Sn2InCo in No. 164; r²SCAN (remark: the magnetic order is undecided); maximum atomic magnetic moment μ_max 0.43 μB; volume magnetization μ0M 0.00 T; magnitude of the spin polarization at the Fermi level 0.00 %; FM stabilisation energy against the most favourable competing order -2 meV per magnetic atom
CuZnO2 in C2/m; r2SCAN+U; maximum atomic magnetic moment μ_max 0.65 μB; volume magnetization μ0M 0.00 T; FM stabilisation energy against the most favourable competing order -9 meV per magnetic atom
Fe9Cd3O16 in No. 9; r2SCAN+U (remark: the magnetic order is undecided); maximum atomic magnetic moment μ_max 4.00 μB; volume magnetization μ0M 0.00 T; FM stabilisation energy against the most favourable competing order -64.2 meV per magnetic atom
magnetite (Fe3O4) in No. 227; HSE06; maximum atomic magnetic moment μ_max 3.99 μB; volume magnetization μ0M 0.63 T [lab value: ordered moment = 4 μB (powder, for Fe, 298 K, A (tetrahedral) site, room temperature uncertain), saturation magnetisation = 0.603 T (inverse spinel, saturation)]
LaF in No. 14; r²SCAN (remark: the magnetic order is undecided); maximum atomic magnetic moment μ_max 0.09 μB; volume magnetization μ0M 0.00 T; magnitude of the spin polarization at the Fermi level 9 %
Ir2Mg2Ca3SrO12 in No. 201; r²SCAN (remark: the magnetic order is undecided); maximum atomic magnetic moment μ_max 1.12 μB; volume magnetization μ0M 0.00 T
Mn3Cr2H5 in No. 12; r²SCAN; maximum atomic magnetic moment μ_max 2.25 μB; volume magnetization μ0M 0.00 T; magnitude of the spin polarization at the Fermi level 0.00 %
Zr4BaSi2 in No. 63; r²SCAN (remark: the magnetic order is undecided); maximum atomic magnetic moment μ_max 0.35 μB; volume magnetization μ0M 0.03 T; magnitude of the spin polarization at the Fermi level 2 %; FM stabilisation energy against the most favourable competing order 0.0 meV per magnetic atom
TiNi3O5 in No. 11; r2SCAN+U; maximum atomic magnetic moment μ_max 1.66 μB; volume magnetization μ0M 0.00 T; FM stabilisation energy against the most favourable competing order -45.3 meV per magnetic atom
TiScMgS4 in No. 6; r²SCAN (remark: the magnetic order is undecided); maximum atomic magnetic moment μ_max 0.78 μB; volume magnetization μ0M 0.08 T
ScMnMgO4 in No. 8; r2SCAN+U (remark: the magnetic order is undecided); maximum atomic magnetic moment μ_max 3.25 μB; volume magnetization μ0M 0.20 T; FM stabilisation energy against the most favourable competing order -65 meV per magnetic atom
Ti2AlO4 in No. 227; r2SCAN+U; maximum atomic magnetic moment μ_max 0.94 μB; volume magnetization μ0M 0.00 T; FM stabilisation energy against the most favourable competing order -30 meV per magnetic atom
MnCoAl in P4mm; r²SCAN (remark: the magnetic order is undecided); maximum atomic magnetic moment μ_max 3.36 μB; volume magnetization μ0M 0.00 T; magnitude of the spin polarization at the Fermi level 0.00 %; FM stabilisation energy against the most favourable competing order -108 meV per magnetic atom
LaMnAsTe in I-4m2; r2SCAN+rVV10; maximum atomic magnetic moment μ_max 4.02 μB; volume magnetization μ0M 0.00 T; FM stabilisation energy against the most favourable competing order -391 meV per magnetic atom
CaCu3GeTc3O12 in No. 148; r2SCAN+U; maximum atomic magnetic moment μ_max 1.49 μB; volume magnetization μ0M 0.00 T; FM stabilisation energy against the most favourable competing order -159.5 meV per magnetic atom
Mn3RhH in P-4m2; r²SCAN; maximum atomic magnetic moment μ_max 3.41 μB; volume magnetization μ0M 0.00 T; magnitude of the spin polarization at the Fermi level 0.00 %; FM stabilisation energy against the most favourable competing order -303 meV per magnetic atom
PtNiCo2 in No. 40; r²SCAN; maximum atomic magnetic moment μ_max 2.13 μB; volume magnetization μ0M 1.26 T; magnitude of the spin polarization at the Fermi level 63 %; FM stabilisation energy against the most favourable competing order 89 meV per magnetic atom
Co5Mn2Ca in No. 166; r²SCAN; maximum atomic magnetic moment μ_max 3.51 μB; volume magnetization μ0M 0.00 T; magnitude of the spin polarization at the Fermi level 0.00 %; FM stabilisation energy against the most favourable competing order -5 meV per magnetic atom
V2PdMgO6 in No. 2; r2SCAN+U; maximum atomic magnetic moment μ_max 0.73 μB; volume magnetization μ0M 0.00 T
Cu12Mo3O36S5 in No. 6; r2SCAN+U (remark: the magnetic order is undecided); maximum atomic magnetic moment μ_max 0.75 μB; volume magnetization μ0M 0.00 T; FM stabilisation energy against the most favourable competing order -3 meV per magnetic atom
Zr3MnN5 in No. 12; r²SCAN; maximum atomic magnetic moment μ_max 3.12 μB; volume magnetization μ0M 0.00 T; FM stabilisation energy against the most favourable competing order -11 meV per magnetic atom
AlGaNi2S5 in No. 160; r2SCAN+rVV10; maximum atomic magnetic moment μ_max 1.33 μB; FM stabilisation energy against the most favourable competing order -158 meV per magnetic atom
Li3MnC3O9 in No. 40; r2SCAN+U (remark: the magnetic order is undecided); maximum atomic magnetic moment μ_max 3.40 μB; volume magnetization μ0M 0.28 T; FM stabilisation energy against the most favourable competing order 0.0 meV per magnetic atom
Ta2CoO7 in No. 12; r2SCAN+U+rVV10; maximum atomic magnetic moment μ_max 0.88 μB; volume magnetization μ0M 0.00 T; FM stabilisation energy against the most favourable competing order -4 meV per magnetic atom
CrNa2F4 in No. 14; r2SCAN+U (remark: the magnetic order is undecided); maximum atomic magnetic moment μ_max 3.09 μB; volume magnetization μ0M 0.53 T; FM stabilisation energy against the most favourable competing order 1 meV per magnetic atom
MoV2Se6 in No. 194; vdW-DF-cx (remark: the magnetic order is undecided); maximum atomic magnetic moment μ_max 0.79 μB; volume magnetization μ0M 0.11 T; magnitude of the spin polarization at the Fermi level 33 %; FM stabilisation energy against the most favourable competing order 0.0 meV per magnetic atom
Zn3Cu8Ti5 in No. 221; PBEsol; maximum atomic magnetic moment μ_max 0.75 μB; volume magnetization μ0M 0.13 T; magnitude of the spin polarization at the Fermi level 8 %; FM stabilisation energy against the most favourable competing order 8 meV per magnetic atom
Ti4Cr2AlSn in P-4m2; PBEsol; maximum atomic magnetic moment μ_max 2.28 μB; volume magnetization μ0M 0.09 T; magnitude of the spin polarization at the Fermi level 79 %
TiVMn3Sn in P3m1; PBEsol; maximum atomic magnetic moment μ_max 1.35 μB; volume magnetization μ0M 0.30 T; magnitude of the spin polarization at the Fermi level 100 %
Pb4Pd5CoSe4 in No. 10; r²SCAN; maximum atomic magnetic moment μ_max 1.73 μB; volume magnetization μ0M 0.00 T; magnitude of the spin polarization at the Fermi level 0.00 %; FM stabilisation energy against the most favourable competing order -11 meV per magnetic atom
NiCuF8 in No. 13; r²SCAN; maximum atomic magnetic moment μ_max 0.54 μB; volume magnetization μ0M 0.00 T; FM stabilisation energy against the most favourable competing order -2 meV per magnetic atom
FeLiSe2 in No. 156; r2SCANh; maximum atomic magnetic moment μ_max 3.67 μB; volume magnetization μ0M 0.00 T; FM stabilisation energy against the most favourable competing order -180 meV per magnetic atom